Calculated properties

Sr2Ti2AsSbOF2 (space group No. 107) by r²SCAN-L -> density of states N(E) averaged over approximately E_F ± 0.4 eV 0.376 states/eV per atom
MnP-type PdSi (space group No. 62), Ge_Si center, 1 of 16 replaced by DFT (PBEsol) -> density of states N(E) averaged over approximately E_F ± 0.4 eV 0.275 states/eV per atom
Ta2Sn (space group No. 139) by DFT (PBEsol) -> density of states N(E) averaged over approximately E_F ± 0.4 eV 0.495 states/eV per atom
ZrPt2Si2 (space group No. 129), Zr_i (q = 0) center, 40-atom supercell by optB88-vdW -> density of states N(E) averaged over approximately E_F ± 0.4 eV 0.438 states/eV per atom
Ti2Ni (space group No. 227), Sn_Ni center, 1 of 8 replaced by DFT (PBEsol) -> density of states N(E) averaged over approximately E_F ± 0.4 eV 1.356 states/eV per atom
ZrNi5As (space group No. 123), Ni_Zr (q = 0) center, 28-atom supercell by optB88-vdW -> density of states N(E) averaged over approximately E_F ± 0.4 eV 0.620 states/eV per atom, spin polarization near E_F -6.73 %, net μ_spin per cell 0.430 μB, max. atomic spin moment m_s 0.270 μB
Mg5Ta3N8 (space group R-3m), neutral Mg vacancy (site 1 of 3), 32-atom cell by hybrid DFT (HSE06) -> density of states N(E) averaged over approximately E_F ± 0.4 eV 0.001 states/eV per atom
Mg3YPd4 (space group No. 123) by LAK -> density of states N(E) averaged over approximately E_F ± 0.4 eV 0.382 states/eV per atom
HfTiAl4 (space group No. 216), V_Ti (q = 0) center, 48-atom supercell by DFT (r2SCAN) -> density of states N(E) averaged over approximately E_F ± 0.4 eV 0.376 states/eV per atom
Pt3In (space group No. 194), V_In (q = 0) center, 24-atom supercell by r²SCAN+SOC -> density of states N(E) averaged over approximately E_F ± 0.4 eV 0.855 states/eV per atom
Pd4Te5S3 (space group P3m1), neutral Te vacancy (site 2 of 5), 36-atom cell by SCAN+rVV10 -> density of states N(E) averaged over approximately E_F ± 0.4 eV 0.407 states/eV per atom
LiSr2RuO6 (space group No. 225), V_Ru (q = 0) center, 40-atom supercell by DFT (r2SCAN) -> density of states N(E) averaged over approximately E_F ± 0.4 eV 0.599 states/eV per atom